First-principles data

r2SCAN+rVV10 run on Fm3̄m LaBi(100)/P4₂/mnm MgSb₂O₆(100) interface (remark: this method failed a lab check: work of separation) finished: work of separation W_sep = 2.08 J/m^2
r2SCAN+rVV10 run on TiN(110)/single-layer GaS junction (remark: the sheet didn't stay whole) finished: rigid work of separation = 1.76 J/m^2, equilibrium interlayer distance deq = 2.36 Å, WF of the contact = 3.10 eV, vacuum level shift on adding the 2D layer = 1.46 eV